rhombohedral ordered SnS₁.₇₅Se₀.₂₅ in R3m, [11-20] axis strained uniaxially by +1.2%
functional: PBEsol
theoretical direct gap Eg,dir: 0.812 eV

rhombohedral LuSnPBr in R3m, [0001] axis strained uniaxially by +0.75%
functional: PBE
N(E) within ~0.2 eV of EF: 0.575 states/eV per atom
average electron speed at the Fermi level: 2.470 10⁵ m/s